DFT results

Within the study of adsorption in HSE06+D4 (starting from r2SCAN's structures), the (130) surface of AgCuS [Cmcm] is found to have an adsorption energy of hydrogen from HSE06 with the D4 dispersion correction of 1.05 eV.